{"compound": "TiSi on ZnS(110)", "method": "r²SCAN with HSE06 band edges", "remark": "this method failed a lab check: a barrier's change between two contacts on one III–V crystal; this method failed a lab check: a barrier's change between two nitrides or other such compounds on Si or Ge", "E_c − E_F at the interface [eV]": 1.36, "E_F − E_v at the interface [eV]": 2.00}
{"compound": "Ta (110) on a BaPdS2 (110) substrate", "method": "r²SCAN+rVV10 with HSE06 band edges", "remark": "this method failed a lab check: a barrier's change between two metals on one substrate", "E_c − E_F at the interface [eV]": -0.146, "E_F − E_v at the interface [eV]": 1.35}
{"compound": "cubic TaN (100)/Dy (0001) junction", "method": "r²SCAN+rVV10", "ideal work of separation (W_sep) [J/m2]": 2.95, "shortest interfacial contact distance [angstrom]": 2.28, "contact potential difference Φ(TaN) − Φ(Dy) [eV]": -0.220}
{"compound": "In (001)/ScSi (111) junction", "method": "r²SCAN+rVV10", "ideal work of separation (W_sep) [J/m2]": 1.32, "shortest interfacial contact distance [angstrom]": 2.69, "contact potential difference Φ(In) − Φ(ScSi) [eV]": -0.119}
{"compound": "PtGe on Ge(110)", "method": "r2SCAN", "interfacial energy per unit area (γ_int) [J/m2]": 0.667}
{"compound": "Ca(OH)2 on MoSTe", "method": "r²SCAN+rVV10 with HSE06 band edges", "remark": "this method failed a lab check: barrier for holes", "hole barrier from MoSTe into Ca(OH)2 [eV]": 1.45}
{"compound": "ScOBr on HfSe2", "method": "r²SCAN+rVV10 with HSE06 band edges", "remark": "this method failed a lab check: barrier for holes", "hole barrier from HfSe2 into ScOBr [eV]": 2.22}
{"compound": "ML ZrSe2 on an Y (0001) electrode", "method": "r²SCAN+rVV10", "remark": "the sheet didn't stay whole", "unrelaxed interfacial cleavage energy [J/m2]": 2.29, "vertical separation d_z at the interface [angstrom]": 2.22, "contact work function [eV]": 3.36, "vacuum-level shift ΔE_vac upon sheet adsorption [eV]": 1.64}
{"compound": "Au (100)/monoclinic HfO2 (11-1) junction", "method": "r²SCAN+rVV10", "remark": "this method failed a lab check: work of separation", "ideal work of separation (W_sep) [J/m2]": 0.849}
{"compound": "monolayer HfS3 stacked on monolayer HfS2", "method": "r²SCAN+rVV10 with HSE06 band edges", "remark": "this method failed a lab check: barrier for holes", "hole barrier from HfS2 into HfS3 [eV]": -0.301}
{"compound": "Pd (111) on a MoSe2 (0001) substrate", "method": "r²SCAN+rVV10 with HSE06 band edges", "remark": "this method failed a lab check: a barrier's change between two metals on one substrate", "E_c − E_F at the interface [eV]": 0.788, "E_F − E_v at the interface [eV]": 0.613}
{"compound": "Pnma YCrO3(110) on R-3c Al2O3(01-12)", "method": "r²SCAN+rVV10", "ideal work of separation (W_sep) [J/m2]": 2.16, "shortest interfacial contact distance [angstrom]": 1.77, "interfacial dipole energy [eV]": -0.692}
{"compound": "Pca21 ZrO2(210) on Cmc21 Si2N2O(100), fit 3", "method": "r²SCAN+rVV10 with HSE06 band edges", "hole barrier from ZrO2 into Si2N2O [eV]": -0.766, "electron barrier from Si2N2O into ZrO2 [eV]": -1.92}
{"compound": "Fm-3m Rh2P(110) on R-3m Ba3V2O8(01-12)", "method": "r²SCAN+rVV10 with HSE06 band edges", "remark": "this method failed a lab check: a barrier's change between two metals on one substrate", "E_c − E_F at the interface [eV]": 1.86, "E_F − E_v at the interface [eV]": 3.48}
{"compound": "Cmc21 Al4CO4(010) on F-43m CuI(100)", "method": "r²SCAN+rVV10 with HSE06 band edges", "hole barrier from Al4CO4 into CuI [eV]": -3.41, "electron barrier from CuI into Al4CO4 [eV]": -0.754}
{"compound": "Fm-3m Ni(111) on Fddd TiSi2(010)", "method": "r²SCAN+rVV10", "ideal work of separation (W_sep) [J/m2]": 3.96, "shortest interfacial contact distance [angstrom]": 2.19, "contact potential difference Φ(Ni) − Φ(TiSi2) [eV]": 0.450}
{"compound": "TaSb2 (001) on a ZnO (11-20) substrate", "method": "r²SCAN+rVV10 with HSE06 band edges", "remark": "this method failed a lab check: a barrier's change between two metals on one substrate", "E_c − E_F at the interface [eV]": -0.0313, "E_F − E_v at the interface [eV]": 2.55}
{"compound": "La2Zr2O7 (110)/Si (110) junction", "method": "r²SCAN+rVV10", "ideal work of separation (W_sep) [J/m2]": 1.25, "shortest interfacial contact distance [angstrom]": 1.69, "interfacial dipole energy [eV]": -1.98}
{"compound": "Hf-terminated SrHfO3 (010) (orthorhombic perovskite type) with a Ta (110) overlayer", "method": "r²SCAN+rVV10 with HSE06 band edges", "E_c − E_F at the interface [eV]": 1.89}
{"compound": "Ag (110)/SrF2 (110) junction", "method": "r²SCAN+rVV10", "remark": "this method failed a lab check: work of separation", "ideal work of separation (W_sep) [J/m2]": 0.663}
{"compound": "NaYS2 (0001)/RbYS2 (0001) junction", "method": "r²SCAN+rVV10", "ideal work of separation (W_sep) [J/m2]": 1.11, "shortest interfacial contact distance [angstrom]": 3.06, "interfacial dipole energy [eV]": 1.70}
{"compound": "V2AlC (0001)/cubic ZrO2 (110) junction", "method": "r²SCAN+rVV10", "remark": "this method failed a lab check: work of separation", "ideal work of separation (W_sep) [J/m2]": 2.43}
{"compound": "TeO3 (0001) on MoSe2 (0001)", "method": "r²SCAN+rVV10 with HSE06 band edges", "hole barrier from TeO3 into MoSe2 [eV]": -2.93, "electron barrier from MoSe2 into TeO3 [eV]": -1.19}
{"compound": "Li (110)/Ca3SnO (110) junction", "method": "r²SCAN+rVV10", "shortest interfacial contact distance [angstrom]": 1.99, "interfacial dipole energy [eV]": 1.46}